formula; space group; theory; result
HgH2F3; P2_1/m, monoclinic; r2SCAN+rVV10; "mercury 5d density of states at the Fermi energy per eV per mercury atom 0.011; hydrogen 1s density of states at the Fermi energy per eV per hydrogen atom 0.001; fluorine 2p density of states at the Fermi energy per eV per fluorine atom 0.009"
Cu6TiTaS8; P-4m2, tetragonal; r2SCAN meta-GGA; "interband ε_2 at 3 eV 6.0; interband ε_2 at 5 eV 4.4"
ScAlSe3; Ama2, orthorhombic; r2SCAN+rVV10; "effective mass of holes in the a direction 0.25 m₀; c-axis hole mass m_h,c 1.2 m₀; effective hole mass parallel to b 5.6 m₀"
MgZrNiPt; F-43m, cubic; r2SCAN meta-GGA; formation energy -0.69 eV/atom
SrLa2Au6; P6/mmm, hexagonal; r2SCAN meta-GGA; "wavelength of the dip in R(λ) 400 nm; dip reflectance 24 %"
Y7AsS5; Cmcm; r2SCAN meta-GGA; formation energy -2.01 eV/atom
MgPd6In; P-6m2, hexagonal; r2SCAN meta-GGA; "real part of the dielectric constant at a wavelength of 633 nm -8.0; imaginary dielectric function ε_2(633 nm) 20"
La2Pt3Ge4Si; P-4m2; r2SCAN meta-GGA; "ω_p 3.70 eV; root-mean-square Fermi velocity 5.39 ×10⁵ m/s; bulk resistivity × electron mean free path 20.7 ×10⁻¹⁶ Ω m²; minimum unscreened plasma frequency 2.72 eV; ω_p,max 4.10 eV; ρλ along the most favorable axis 17.5 ×10⁻¹⁶ Ω m²"